crystal	space group	functional	overall weight of one spin axis in the CB-edge spin texture with the r2SCAN meta-GGA [%]	valley splitting at the valence band maximum (r2SCAN) [meV]
LaBi5O9	Cm	r2SCAN with spin-orbit coupling	77	1